Calculated properties

Within r²SCAN+U, Cs2KMnF6 (I4/mmm) is found to have an rms thermal displacement of F atoms parallel to c at 298 K of 0.146 Å and a 298 K rms displacement ⟨u_⊥c²⟩^(1/2) of fluorine atoms of 0.153 Å. Within DFT-r2SCAN, CuInSeS (I2₁2₁2₁) is found to have an RMS atomic displacement (Se, a axis, 298 K) of 0.104 Å, an rms displacement u_rms of Se along [010] at T = 298 K of 0.099 Å, an rms thermal displacement of Se atoms parallel to c at 298 K of 0.102 Å, an RMS atomic displacement (S, a axis, 298 K) of 0.100 Å, an rms displacement u_rms of S along [010] at T = 298 K of 0.102 Å and an rms thermal displacement of S atoms parallel to c at 298 K of 0.103 Å. Na₅UO₆ (C2/m) was studied in DFT-r2SCAN, where its RMS atomic displacement (O, a axis, 298 K) equals 0.096 Å, its rms displacement u_rms of O along [010] at T = 298 K equals 0.095 Å and its rms thermal displacement of O atoms parallel to c at 298 K equals 0.094 Å. Na₂Pr₄O₂Cl₉ (P2₁/m) was studied in DFT-r2SCAN, where its RMS atomic displacement (Na, a axis, 298 K) equals 0.165 Å, its rms displacement u_rms of Na along [010] at T = 298 K equals 0.185 Å, its rms thermal displacement of Na atoms parallel to c at 298 K equals 0.156 Å, its RMS atomic displacement (Pr, a axis, 298 K) equals 0.098 Å, its rms displacement u_rms of Pr along [010] at T = 298 K equals 0.093 Å and its rms thermal displacement of Pr atoms parallel to c at 298 K equals 0.118 Å. K₃Ta₃O₆(BO₃)₂ (P6̄2m) was studied in DFT-r2SCAN, where its rms thermal displacement of K atoms parallel to c at 298 K equals 0.109 Å, its 298 K rms displacement ⟨u_⊥c²⟩^(1/2) of potassium atoms equals 0.123 Å, its rms thermal displacement of Ta atoms parallel to c at 298 K equals 0.061 Å, its 298 K rms displacement ⟨u_⊥c²⟩^(1/2) of tantalum atoms equals 0.057 Å, its rms thermal displacement of B atoms parallel to c at 298 K equals 0.093 Å and its 298 K rms displacement ⟨u_⊥c²⟩^(1/2) of boron atoms equals 0.062 Å. Zr5Sn3Si (P63/mcm) was studied in DFT-r2SCAN, where its rms thermal displacement of Zr atoms parallel to c at 298 K equals 0.071 Å, its 298 K rms displacement ⟨u_⊥c²⟩^(1/2) of zirconium atoms equals 0.071 Å, its rms thermal displacement of Sn atoms parallel to c at 298 K equals 0.080 Å, its 298 K rms displacement ⟨u_⊥c²⟩^(1/2) of tin atoms equals 0.068 Å, its rms thermal displacement of Si atoms parallel to c at 298 K equals 0.095 Å and its 298 K rms displacement ⟨u_⊥c²⟩^(1/2) of silicon atoms equals 0.071 Å. BaSr2Mn2Si4O14 (C2) was studied in r²SCAN+U, where its RMS atomic displacement (Mn, a axis, 298 K) equals 0.075 Å, its rms displacement u_rms of Mn along [010] at T = 298 K equals 0.070 Å, its rms thermal displacement of Mn atoms parallel to c at 298 K equals 0.067 Å, its RMS atomic displacement (Si, a axis, 298 K) equals 0.070 Å, its rms displacement u_rms of Si along [010] at T = 298 K equals 0.068 Å and its rms thermal displacement of Si atoms parallel to c at 298 K equals 0.068 Å. Ho₃GaS₆ (Cmc2₁) was studied in DFT-r2SCAN, where its RMS atomic displacement (Ho, a axis, 298 K) equals 0.084 Å, its rms displacement u_rms of Ho along [010] at T = 298 K equals 0.089 Å, its rms thermal displacement of Ho atoms parallel to c at 298 K equals 0.084 Å, its RMS atomic displacement (Ga, a axis, 298 K) equals 0.097 Å, its rms displacement u_rms of Ga along [010] at T = 298 K equals 0.090 Å and its rms thermal displacement of Ga atoms parallel to c at 298 K equals 0.081 Å.